Computed values

Ca2CuSi (space group R3m) by r2SCAN -> formation energy per atom -0.39 eV/atom